DFT results

germanium (Ge), C$_{Ge}$–N$_{Ge}$ pair, at the measured lattice, charge 0, spin 1/2, about C3v symmetry, nucleus: Ge with 4 Ge at 2.44 to 2.47 Å, 3.54 Å from the atom with the most spin, mean of 3 alike
functional: DD-PBE0 on HSE06 geometries
remark: the isotropic part lacks core polarization
isotropic ⁷³Ge hyperfine coupling a: -11.0 MHz
axial ⁷³Ge hyperfine coupling b (A∥ = a + 2b): -2.56 MHz